Simulation summary

* tetragonal (P42/nmc) HfO2:Pr with Pr at a cation-site fraction of 6.25% and compensating V_O at an O-site fraction of 1.56%, unstressed, disorder represented by a single Hf30Pr2O63 quasirandom cell: r²SCAN+rVV10 (remark: not checked against measurements; the tetragonal cell is distorted, and is tetragonal only on average) shortest edge of the pseudocubic cell 5.093 Å, middle edge of the pseudocubic cell 5.099 Å, longest edge of the pseudocubic cell 5.186 Å